First-principles data

[MACE-MPA-0 (machine-learned potential)] orthorhombic Sn8CdAu (C222, no. 21), (010) slab, 5.9 Å thick film: surface energy = 0.3 J/m2
[GGA-PBE] wolframite-type scandium orthotantalate (P2/c, no. 13), (001) slab, 7.7 Å thick film: surface energy = 1.3 J/m2
[SevenNet-0 (machine-learned potential)] beta-strontium disilicide, (110) slab, 4.7 Å thick film: surface energy = 0.5 J/m2
[SevenNet-0 (machine-learned potential)] cotunnite hafnium dioxide (Pnma, no. 62), (001) slab, 6.5 Å thick film: surface energy = 0.8 J/m2
[PET-MAD-S 1.6 (machine-learned potential)] trigonal ZnMgTe2 (P3m1, no. 156), (11-20) slab, 6.6 Å thick film: surface energy = 0.3 J/m2
[PET-OMAD-S (machine-learned potential)] rhombohedral CuRu (R-3m, no. 166), (10-10) slab, 4.5 Å thick film: surface energy = 2.3 J/m2
[EAM (force field)] hexagonal close-packed zirconium, (0001) slab, 7.7 Å thick film: surface energy = 1.5 J/m2 [experiment: Zr (α (hcp), P63/mmc): mean surface energy 1.9 J/m²]
[SevenNet-l3i5 (machine-learned potential)] SrGaSiH (P3m1), (11-20) surface, 8.4 Å film: surface energy = 0.7 J/m2
[GGA-PBE] trigonal AlInN2 (P3m1, no. 156), (11-20) slab, 6.6 Å thick film (remark: doubtful: it includes the strain energy of another functional's geometry): surface energy = 1.3 J/m2
[r²SCAN] trigonal Cd2SeTe (P3m1, no. 156), (11-20) slab, 4.5 Å thick film: surface energy = 0.2 J/m2
[SevenNet-l3i5 (machine-learned potential)] monoclinic Ge2STe (Cm, no. 8), (010) slab, 10.1 Å thick film: surface energy = 0.3 J/m2
[PBE+D3(BJ)] beta-Si3N4 (P63/m), (0001) surface, 4.4 Å film (remark: doubtful: it includes the strain energy of another functional's geometry): surface energy = 3.1 J/m2 [experiment: Si3N4 (phase not stated): mean surface energy 1.8 J/m² (powder, clean, not oxidised)]
[GGA-PBEsol] Cs2SnCl6 (Fm-3m), (111) surface, 17.3 Å film: surface energy = 0.1 J/m2
[MS2] cubic caesium hexafluorosilicate (Cs2SiF6) (Fm-3m, no. 225), (110) slab, 12.5 Å thick film (remark: doubtful: it includes the strain energy of another functional's geometry): surface energy = 0.2 J/m2
[GGA-PBEsol] tetragonal bismuth oxytelluride (Bi2O2Te) (I4/mmm, no. 139), (101) slab, 11.3 Å thick film: surface energy = 0.5 J/m2
[SevenNet-0 (machine-learned potential)] NbP (I41md), (110) surface, 4.7 Å film: surface energy = 1.6 J/m2
[GGA-PBEsol] monoclinic ZrSc2CaO6 (P21/c, no. 14), (010) slab, 5.1 Å thick film: surface energy = 0.8 J/m2
[PET-OMat-S (machine-learned potential)] trigonal AlGa2P3 (P3m1, no. 156), (11-20) slab, 5.7 Å thick film: surface energy = 0.8 J/m2
[RPBE] RhSi (P21/c), (001) surface, 5.1 Å film (remark: doubtful: it includes the strain energy of another functional's geometry): surface energy = 1.3 J/m2
[GGA-PBE] fcc palladium, (110) slab, 4.1 Å thick film (remark: doubtful: it includes the strain energy of another functional's geometry): surface energy = 1.6 J/m2 [experiment: Pd (fcc, Fm-3m): mean surface energy 2.1 J/m²]
[PET-OMAD-S (machine-learned potential)] Si2GeC (Cm), (010) surface, 6.9 Å film: surface energy = 0.9 J/m2
[GGA-PBEsol] Co2SbAsSe2 (P21), (001) surface, 5.8 Å film: surface energy = 0.9 J/m2
[optB88-vdW] orthorhombic NbTiO4 (Cmmm, no. 65), (100) slab, 13.4 Å thick film (remark: doubtful: it includes the strain energy of another functional's geometry): surface energy = 1.0 J/m2
[MACE-MPA-0 (machine-learned potential)] rhombohedral Cd5S3Se2 (R3m, no. 160), (11-20) slab, 6.4 Å thick film: surface energy = 0.3 J/m2